Computed values

crystal; symmetry; case; theory; surface energy [J/m2]
Ti4AgGa7Al4; #71; (112)-oriented surface; r2SCAN meta-GGA; 1.31
MoGaAl; #109; (118)-oriented surface; r2SCAN meta-GGA; 2.10
Zn2SI2; #156; (11-20)-oriented surface; r²SCAN+rVV10; 0.18
Ag2MgCl4; #227; (211)-oriented surface; r²SCAN+rVV10; 0.33